{"formula": "a free-standing (110) film of 6 cation layers cut from rutile (P42/mnm) TiO2", "case": "2×1 cell, bare, doped with 2 Dy for Ti and 1 O vacancy per 38 Å² cell, dopants in the outermost cation layer", "xc": "PBEsol on r²SCAN+rVV10 geometries", "remark": "the same calculation in r2SCAN+rVV10 missed its lab check; includes a lasting rearrangement of the host", "E(Dy at site) − E(Dy at mid-film), negative if favorable [eV per Dy]": -0.313}
{"formula": "free-standing ZrO2 slab (parent phase: polar orthorhombic Pca21, orientation: (100), cation layers: 6)", "case": "polar axis ∥ c, uncapped, 1×2 cell, Zr-site Dy doping in the first subsurface cation plane, 2 Dy and 1 O vacancy per 51 Å²", "xc": "PBEsol on r²SCAN+rVV10 geometries", "remark": "the same calculation in r2SCAN+rVV10 missed its lab check; the doped film is only metastable; the doped film is only metastable with the dopants in the middle; includes a rearrangement of a face with the dopants in the middle", "E(Dy at site) − E(Dy at mid-film), negative if favorable [eV per Dy]": -0.124}
{"formula": "T-phase (P42/nmc) Hf0.5Zr0.5O2 (101) film with 6 layers of metal ions and vacuum on both sides", "case": "indexed on a 3.6 × 3.6 × 5.2 Å cell, Hf and Zr in alternate planes, bare, 2 Dy for Hf and 1 O vacancy per 45 Å² cell, dopants in the second cation layer", "xc": "PBEsol on r²SCAN+rVV10 geometries", "remark": "the same calculation in r2SCAN+rVV10 missed its lab check; the doped film is only metastable with the dopants in the middle; includes a rearrangement of a face with the dopants in the middle", "E(Dy at site) − E(Dy at mid-film), negative if favorable [eV per Dy]": -0.485}